Calculated properties

Calculations on monoclinic Ca$_{2}$NiAtO$_{6}$ in P2$_{1}$/c with r2SCAN+U yield a states at the Fermi level of 0.051 per eV per atom.
With r2SCAN, we obtain for tetragonal MnPd$_{3}$Pt$_{12}$ in P4/mmm a states at the Fermi level of 1.36 per eV per atom.
With r2SCAN, we obtain for tetragonal Sc$_{12}$PdIn$_{3}$ in P4/mmm a states at the Fermi level of 0.80 per eV per atom.
Calculations on Ta3AsS3 in P63/m with r2SCAN yield a states at the Fermi level of 0.37 per eV per atom.